CaAgS2O8 (P-1) / r²SCAN / mean atomic volume 13.2 Å³ per atom
VRh6Sb (P4/mmm) / r²SCAN / ε″ (interband, 0.5 eV) 43 / ε″ (interband, 0.75 eV) 42 / ε″ (interband, 1 eV) 64 / ε″ (interband, 1.25 eV) 64 / ε″ (interband, 1.5 eV) 68 / ε″ (interband, 2 eV) 50